First-principles data

bare TiN(100) surface, Cl atom (bonded to Ti of the surface) of the adsorbed product of the step TiCl4 → TiCl3* + Cl*, 0.86 nm⁻² coverage by r2SCAN+rVV10 (remark: not fully relaxed in its magnetic state; the product may have lower forms) => bond length between adsorbate Cl and surface Ti 2.33 Å, vertical distance above the highest heavy atom of the adsorbate-free surface 2.4 Å
hydroxyl-covered monoclinic ZrO2(-111) with a bridging OH density of 4.5 × 10¹⁴ cm⁻², Cl atom (bonded to Ti, and to Zr of the surface; one of 2 alike) of intact adsorbed TiCl4, 0.75 nm⁻² coverage by r2SCAN+rVV10 (remark: a bond of the surface opens) => Cl–Ti bond length 2.49 Å, bond length between adsorbate Cl and surface Zr 2.72 Å, vertical distance above the highest heavy atom of the adsorbate-free surface 0.7 Å